First-principles data

| Compound | Space group | Method | Energy of mixing ΔE<sub>mix</sub> (reference states: GaGeTe and GaGeS, both in space group R-3m) [meV atom⁻¹] |
|---|---|---|---|
| monoclinic Ga<sub>4</sub>Ge<sub>4</sub>Te<sub>3</sub>S | Pm | rev-vdW-DF2 | 7.785 |